Calculated properties

[r²SCAN+rVV10] C10H21NO3 (space group P21): electron occupation of the 2p subshell per nitrogen atom = 2.5, centroid of the occupied N 2p PDOS (E_VBM = 0) = -6.29 eV
[r2SCAN] NaScS2 (space group R-3m): electron occupation of the 3d subshell per scandium atom = 1.6, electron occupation of the 3p subshell per sulfur atom = 5.0, centroid of the occupied S 3p PDOS (E_VBM = 0) = -1.97 eV
[r2SCAN] Pr5Zr3Ni16As12 (space group P-62m): electron occupation of the 4s subshell per arsenic atom = 1.5, mean energy of the filled arsenic 4s states measured from the Fermi level = -12.19 eV, electron occupation of the 4p subshell per arsenic atom = 3.8, mean energy of the filled arsenic 4p states measured from the Fermi level = -4.49 eV
[r²SCAN+rVV10] C10H5ClO3 (space group P-1, no. 2): electron occupation of the 3p subshell per chlorine atom = 5.0, centroid of the occupied Cl 3p PDOS (E_VBM = 0) = -3.34 eV
[r2SCAN] Tb6Ni2Sn (space group Immm): electron occupation of the 5d subshell per terbium atom = 2.1, mean energy of the filled terbium 5d states measured from the Fermi level = -1.66 eV, electron occupation of the 3d subshell per nickel atom = 8.8, mean energy of the filled nickel 3d states measured from the Fermi level = -2.12 eV, electron occupation of the 5s subshell per tin atom = 1.4, mean energy of the filled tin 5s states measured from the Fermi level = -7.76 eV
[r2SCAN] La3Al2Ge3 (space group Cmcm): electron occupation of the 5d subshell per lanthanum atom = 2.2, mean energy of the filled lanthanum 5d states measured from the Fermi level = -2.10 eV, electron occupation of the 4f subshell per lanthanum atom = 0.1, mean energy of the filled lanthanum 4f states measured from the Fermi level = -1.68 eV, electron occupation of the 3p subshell per aluminum atom = 1.9, mean energy of the filled aluminum 3p states measured from the Fermi level = -3.81 eV
[r2SCAN] RbRhF4 (space group I4/mcm, no. 140): electron occupation of the 4p subshell per rubidium atom = 6.0, centroid of the occupied Rb 4p PDOS (E_VBM = 0) = -9.43 eV, electron occupation of the 4d subshell per rhodium atom = 7.0, centroid of the occupied Rh 4d PDOS (E_VBM = 0) = -2.16 eV, electron occupation of the 2p subshell per fluorine atom = 5.6, centroid of the occupied F 2p PDOS (E_VBM = 0) = -4.43 eV
[r2SCAN] Y4Pt3Ga (space group Pmm2, no. 25): electron occupation of the 4d subshell per yttrium atom = 2.0, mean energy of the filled yttrium 4d states measured from the Fermi level = -2.52 eV, electron occupation of the 5d subshell per platinum atom = 9.0, mean energy of the filled platinum 5d states measured from the Fermi level = -3.48 eV, electron occupation of the 4s subshell per gallium atom = 1.2, mean energy of the filled gallium 4s states measured from the Fermi level = -6.46 eV